First-principles data

* TaV2 (I4/mmm): GGA-PBEsol resistivity from phonons at 300 K (in the basal plane) 24.85 μΩ cm, resistivity from phonons at 300 K (along c) 44.54 μΩ cm, electron-phonon coupling constant λ 1.056, electrons' mean free path at 300 K 1.991 nm